Calculated properties

| compound | case | method | remark | forward rate per second, log10, at T = 125 °C | forward rate per second, log10, at T = 400 °C |
|---|---|---|---|---|---|
| Si dangling bond bonded to two O atoms and one Si atom near the interface between SiO2 and Si(001) in model 2 | 0.9 Å into the amorphous SiO2 from interface 1, total charge 0, reaction: Si-F → bare Si + F in a nearby bond | RPBE + transition-state theory with a kT/h prefactor | one path at one site in one model; a route with other bond changes is lower; more than one step, with one saddle converged; not checked against measurements | -27.1 | -10.5 |